Calculations on the TS of the gas-phase protonolysis WOF4 + (CH3)2NNH2 → WO(CH3N(CH3)NH)F3 + HF (singlet PES) with ωB97X-D3(BJ) yield an imag. freq. (abs. value) of 612 cm^-1 and a total Hirshfeld charge of the reactant 1 fragment of -0.41 e.

With ωB97X-V, we obtain for the activated complex through which W(CH3)F5 and Al(CH3)3 exchange ligands in the gas phase to form W(CH3)2F4 and Al(CH3)2F (singlet pathway, elementary step 2 of 2) an imag. freq. (abs. value) of 54 cm^-1 and a total Hirshfeld charge of the reactant 1 fragment of -0.22 e.

Calculations on the activated complex through which Ta(CH3)3I2 and Al(CH3)3 exchange ligands in the gas phase to form Ta(CH3)4I and Al(CH3)2I (singlet PES) with ωB97X-D3(BJ) yield an imag. freq. (abs. value) of 37 cm^-1 and a total Hirshfeld charge of the reactant 1 fragment of 0.27 e.

Calculations on the transition state of the gas-phase protolysis Si(CH3)3(N(CH3)2) + CH3CH2OH → Si(CH3)2(N(CH3)2)(OCH2CH3) + CH4 (singlet PES) with ωB97X-D3(BJ) yield an imag. freq. (abs. value) of 923 cm^-1 and a total Hirshfeld charge of the reactant 1 fragment of -0.08 e.

Calculations on the transition state of the gas-phase silylation Hf(N(CH3)2)3Cp + Si2H6 → Hf(N(CH3)2)2(SiH3)Cp + SiH3N(CH3)2 (singlet PES) with ωB97X-D3(BJ) yield an imag. freq. (abs. value) of 231 cm^-1, an internuclear distance R(Hf–Si) of the additional bond between the two reactant fragments of 2.89 Å, an order of the additional hafnium-silicon bond between the two reacting species from Mayer analysis of 0.27, an internuclear distance R(Hf–H) of the additional bond between the two reactant fragments of 2.43 Å, an order of the additional hafnium-hydrogen bond between the two reacting species from Mayer analysis of 0.17 and a total Hirshfeld charge of the reactant 1 fragment of 0.18 e.

Calculations on the transition state of the gas-phase reaction Hf(CH3O)(MeCp)2(CH3) + cyclo[CH2SiH2CH2SiH2] → Hf(CH2SiH2CH2SiH2OCH3)(MeCp)2(CH3) (singlet path; second reactant: a molecular model of a carbosilane ring of two Si; surface modeled: a low-k organosilicate) with ωB97X-D3(BJ) yield an imag. freq. (abs. value) of 37 cm^-1, an internuclear distance R(Hf–H) of the additional bond between the two reactant fragments of 2.30 Å, an order of the additional hafnium-hydrogen bond between the two reacting species from Mayer analysis of 0.12 and a total Hirshfeld charge of the reactant 1 fragment of 0.20 e.

With ωB97X-D3(BJ), we obtain for the activated complex through which Ta(CH3O)5 and Si2H6 exchange ligands in the gas phase to form TaH(CH3O)4 and CH3OSiH2SiH3 (singlet PES) an imag. freq. (abs. value) of 82 cm^-1, an internuclear distance R(Ta–Si) of the additional bond between the two reactant fragments of 3.06 Å, an order of the additional tantalum-silicon bond between the two reacting species from Mayer analysis of 0.19 and a total Hirshfeld charge of the reactant 1 fragment of 0.16 e.

With ωB97X-D3(BJ), we obtain for the transition state of the gas-phase protolysis Rh(MeCp)(chd) + CH3CH2OH → Rh(CH3CH2O)(chd) + MeCpH (singlet path; MeCpH: 1-methylcyclopentadiene, chd: 1,3-cyclohexadiene) an imag. freq. (abs. value) of 1144 cm^-1 and a total Hirshfeld charge of the reactant 1 fragment of 0.11 e.